AlN (aluminium nitride), Mg_Al–S_N complex, charge +1, spin 1/2, about Cs symmetry, nucleus: Al with 4 N at 1.87 to 1.90 Å, 4.63 Å from the atom with the most spin, mean of 2 alike by DD-PBE0 on HSE06 geometries -> ²⁷Al nuclear quadrupole coupling constant (NQCC) -2.49 MHz, atomic spin population (Voronoi partitioning) 0.003 electrons